Calculated properties

- TaBiF8 (space group P21/m, no. 11): r2SCAN+rVV10 electron effective mass along a direction 2° from [101] 4.5 m0, effective electron mass in the b direction 15 m0, electron effective mass along a direction 9° from [10−1] 22 m0
- C10H10N4 (space group P-1, no. 2): r2SCAN+rVV10 electron effective mass along a direction 24° from [1−10] 2.6 m0, electron effective mass along a direction 9° from [110] 4.3 m0, electron effective mass at 18° from c* 6.2 m0
- Ni3Mo2O11Se (space group P-1, no. 2): r2SCAN+U electron effective mass along a direction 19° from [1−1−1] 6.7 m0, electron effective mass along a direction 11° from [1−11] 8.3 m0, electron effective mass along a direction 16° from [110] 25 m0
- Cd6Ba11Sb12 (space group C2/m, no. 12): r2SCAN+rVV10 effective electron mass in the b direction 0.20 m0, electron effective mass along a direction 7° from [001] 0.39 m0, effective mass of conduction electrons along a direction inclined 7° to the reciprocal lattice vector a* 1.8 m0
- BaWF6 (space group C2/m): r2SCAN+U effective electron mass in the b direction 20 m0
- B2O3 (space group C2/m): r2SCAN+rVV10 effective electron mass in the b direction 0.51 m0, electron effective mass at 3° from c* 6.3 m0, electron effective mass at 3° from the a axis 13 m0
- BiAu2Rb4Sb (space group Amm2, no. 38): r2SCAN+rVV10 effective mass of electrons along the crystallographic a axis 0.29 m0, effective electron mass in the b direction 0.54 m0, electron mass parallel to the c-axis 0.73 m0
- V2Cs3Cl9 (space group P63/mmc, no. 194): r2SCAN+U+rVV10 m_e* (∥ ab) 5.0 m0
- Ni3Rb2Te4 (space group Fmmm, no. 69): r2SCAN+rVV10 effective mass of electrons along the crystallographic a axis 0.52 m0, electron mass parallel to the c-axis 0.76 m0, effective electron mass in the b direction 1.1 m0
- YCeO2S (space group P3m1, no. 156): r2SCAN m_e* (∥ ab) 2.6 m0, electron mass parallel to the c-axis 2.8 m0
- MoZnF6 (space group C2/m, no. 12): r2SCAN+U effective electron mass in the b direction 4.9 m0
- Ti3AtCl7 (space group Cm): r2SCAN+U+rVV10 effective electron mass in the b direction 3.1 m0, effective mass of electrons along the crystallographic a axis 7.5 m0
- Rb3HoTm2S6 (space group C2/m): r2SCAN+rVV10 effective mass of electrons along the crystallographic a axis 0.47 m0, effective electron mass in the b direction 0.47 m0, electron effective mass perpendicular to the ab plane 0.65 m0
- Ni2Li3F7 (space group Cmc21, no. 36): r2SCAN+U electron mass parallel to the c-axis 23 m0, effective mass of electrons along the crystallographic a axis 25 m0, effective electron mass in the b direction 36 m0
- PuAc2O6 (space group Pnnm, no. 58): r2SCAN effective electron mass in the b direction 4.3 m0, electron mass parallel to the c-axis 8.0 m0, effective mass of electrons along the crystallographic a axis 12 m0
- Bi3SbS6 (space group P21/m, no. 11): r2SCAN+rVV10 effective electron mass in the b direction 0.15 m0, electron effective mass along a direction 11° from [101] 0.58 m0, electron effective mass along a direction 11° from [10−1] 1.1 m0
- UTl2S2F2 (space group C2/m, no. 12): r2SCAN+rVV10 effective electron mass in the b direction 0.47 m0, electron effective mass at 13° from the a axis 0.52 m0, electron effective mass at 13° from c* 2.8 m0
- Ta2CoIrSn2 (space group Pm): r2SCAN effective mass of electrons along the crystallographic a axis 1.1 m0, effective electron mass in the b direction 1.7 m0, electron effective mass perpendicular to the ab plane 36 m0
- La2SeS2 (space group P-3m1, no. 164): r2SCAN+rVV10 m_e* (∥ ab) 0.72 m0, electron mass parallel to the c-axis 0.96 m0
- K3Mo2O7Br (space group P63/mmc): r2SCAN m_e* (∥ ab) 22 m0, electron mass parallel to the c-axis 2.5 m0
- Na2CuF5 (space group Imm2): r2SCAN effective mass of electrons along the crystallographic a axis 1.0 m0, effective electron mass in the b direction 42 m0
- Cr2YLuO8 (space group F222, no. 22): r2SCAN+U effective mass of electrons along the crystallographic a axis 2.4 m0, effective electron mass in the b direction 5.9 m0, electron mass parallel to the c-axis 6.2 m0
- AgGeCl3 (space group R3c, no. 161): r2SCAN+rVV10 m_e* (∥ ab) 1.2 m0, electron mass parallel to the c-axis 0.82 m0
- VRhAs (space group Pnma): r2SCAN effective mass of electrons along the crystallographic a axis 0.43 m0, effective electron mass in the b direction 1.5 m0, electron mass parallel to the c-axis 2.1 m0
- NaSi2N3 (space group Cmc21): r2SCAN electron mass parallel to the c-axis 0.39 m0, effective electron mass in the b direction 0.41 m0, effective mass of electrons along the crystallographic a axis 0.44 m0
- MgCaAsCl (space group R-3m, no. 166): r2SCAN+rVV10 m_e* (∥ ab) 0.33 m0, electron mass parallel to the c-axis 1.1 m0
- CaBrCl (space group P3m1): r2SCAN+rVV10 m_e* (∥ ab) 0.77 m0, electron mass parallel to the c-axis 1.8 m0
- C7H7CeN2O8 (space group P-1, no. 2): r2SCAN+rVV10 electron effective mass at 4° from the a axis 3.0 m0, electron effective mass at 8° from c* 16 m0, electron effective mass at 12° from the b axis 43 m0
- Co(BrO4)2·6H2O (space group P-3m1, no. 164): r2SCAN+rVV10 m_e* (∥ ab) 0.83 m0, electron mass parallel to the c-axis 0.87 m0
- Ag3YCl6 (space group R-3, no. 148): r2SCAN+rVV10 m_e* (∥ ab) 0.39 m0, electron mass parallel to the c-axis 0.40 m0
- C12H13B2N (space group P-1, no. 2): r2SCAN+rVV10 electron effective mass at 15° from c* 5.9 m0, electron effective mass at 15° from the a axis 9.7 m0, electron effective mass at 15° from the b axis 19 m0
- PaBaRb2Se4 (space group P2/m, no. 10): r2SCAN+rVV10 effective electron mass in the b direction 2.9 m0, effective mass of conduction electrons along a direction inclined 17° to the reciprocal lattice vector a* 25 m0